DFT-r2SCAN run on hexagonal BaAuZn in P-6m2 finished: wavelength of the reflectance dip = 660 nm, reflectivity at the dip wavelength = 55 %
DFT-r2SCAN run on cubic YPt7 in Fm-3m finished: wavelength of the reflectance dip = 420 nm, reflectivity at the dip wavelength = 48 %
DFT-r2SCAN run on Y2Pd3PtAl4 in P-4m2 finished: wavelength of the reflectance dip = 400 nm, reflectivity at the dip wavelength = 27 %
DFT-r2SCAN run on tetragonal YPdGa5 in P4/mmm finished: wavelength of the reflectance dip = 670 nm, reflectivity at the dip wavelength = 60 %
DFT-r2SCAN run on tetragonal SrCu2Ge2 in I4/mmm finished: wavelength of the reflectance dip = 660 nm, reflectivity at the dip wavelength = 33 %
DFT-r2SCAN run on hexagonal Ba5In2Al3Sn in P-6m2 finished: wavelength of the reflectance dip = 520 nm, reflectivity at the dip wavelength = 44 %
DFT-r2SCAN run on orthorhombic Ca4AgGa3 in Pmm2 finished: wavelength of the reflectance dip = 480 nm, reflectivity at the dip wavelength = 52 %
DFT-r2SCAN run on monoclinic La2Pd3Si2 in C2/m finished: wavelength of the reflectance dip = 500 nm, reflectivity at the dip wavelength = 45 %
DFT-r2SCAN run on PtAgIn4 in P4/mmm finished: wavelength of the reflectance dip = 600 nm, reflectivity at the dip wavelength = 59 %
DFT-r2SCAN run on hexagonal Ca3PdIn3Ge2 in P-62m finished: wavelength of the reflectance dip = 410 nm, reflectivity at the dip wavelength = 47 %
DFT-r2SCAN run on hexagonal LaSc2Ga6 in P6/mmm finished: wavelength of the reflectance dip = 440 nm, reflectivity at the dip wavelength = 44 %
DFT-r2SCAN run on orthorhombic Mg5Cu6Zn in Immm finished: wavelength of the reflectance dip = 640 nm, reflectivity at the dip wavelength = 65 %
DFT-r2SCAN run on tetragonal ScNi4Ga8 in I4/mmm finished: wavelength of the reflectance dip = 610 nm, reflectivity at the dip wavelength = 50 %
DFT-r2SCAN run on Hf2GaAs3 in P-4m2 finished: wavelength of the reflectance dip = 570 nm, reflectivity at the dip wavelength = 40 %
DFT-r2SCAN run on orthorhombic LuAsSe in Pnma finished: wavelength of the reflectance dip = 420 nm, reflectivity at the dip wavelength = 29 %
DFT-r2SCAN run on cubic YbNiH3 in Pm-3m finished: wavelength of the reflectance dip = 720 nm, reflectivity at the dip wavelength = 9 %
DFT-r2SCAN run on tetragonal CrZnAl2 in P4/mmm finished: wavelength of the reflectance dip = 620 nm, reflectivity at the dip wavelength = 52 %
DFT-r2SCAN run on TiNiZn3 in Pm-3m finished: wavelength of the reflectance dip = 450 nm, reflectivity at the dip wavelength = 42 %
DFT-r2SCAN run on hexagonal Ni2NbAl in P63/mmc finished: wavelength of the reflectance dip = 460 nm, reflectivity at the dip wavelength = 54 %
DFT-r2SCAN run on WSi in P213 finished: wavelength of the reflectance dip = 580 nm, reflectivity at the dip wavelength = 35 %
DFT-r2SCAN run on tetragonal CaLa4Pt4 in I4/m finished: wavelength of the reflectance dip = 450 nm, reflectivity at the dip wavelength = 23 %
DFT-r2SCAN run on DyZnGa in P63/mmc finished: wavelength of the reflectance dip = 440 nm, reflectivity at the dip wavelength = 37 %
DFT-r2SCAN run on monoclinic Ca3Pt3Al8 in C2/m finished: wavelength of the reflectance dip = 420 nm, reflectivity at the dip wavelength = 47 %
DFT-r2SCAN run on tetragonal YNi2Sn2 in P4/nmm finished: wavelength of the reflectance dip = 480 nm, reflectivity at the dip wavelength = 38 %
DFT-r2SCAN run on Ba2Pd3In in R-3m finished: wavelength of the reflectance dip = 630 nm, reflectivity at the dip wavelength = 45 %
DFT-r2SCAN run on tetragonal TaPd in P4/nmm finished: wavelength of the reflectance dip = 610 nm, reflectivity at the dip wavelength = 52 %
DFT-r2SCAN run on orthorhombic Ta6WMo5 in Immm finished: wavelength of the reflectance dip = 480 nm, reflectivity at the dip wavelength = 48 %
DFT-r2SCAN run on trigonal La2Pd3PtIn2 in P3m1 finished: wavelength of the reflectance dip = 540 nm, reflectivity at the dip wavelength = 34 %
r2SCAN+rVV10 run on monoclinic Li2Cu2HfTe4 in C2/m finished: wavelength of the reflectance dip = 420 nm, reflectivity at the dip wavelength = 28 %
r2SCAN+rVV10 run on K2AgSnBr6 in I4/m finished: wavelength of the reflectance dip = 580 nm, reflectivity at the dip wavelength = 8 %
DFT-r2SCAN run on orthorhombic Hf2RhIr in Pmmn finished: wavelength of the reflectance dip = 390 nm, reflectivity at the dip wavelength = 39 %
DFT-r2SCAN run on cubic ZrNiRhAl in F-43m finished: wavelength of the reflectance dip = 530 nm, reflectivity at the dip wavelength = 40 %